With SevenNet-0+D3(BJ) (machine-learned potential), we obtain for monoclinic Pt₂ZrTiS₄Se₄ in C2/m, No. 12 a VRH shear modulus G of 16.49 GPa, a modulus of elasticity (Hill average) of 45.02 GPa and a Poisson's ratio (Hill) of 0.365.
With HSE06, we obtain for rhombohedral Nb₂AuC in R3̄m, No. 166 an enthalpy of formation of -0.52 eV/atom.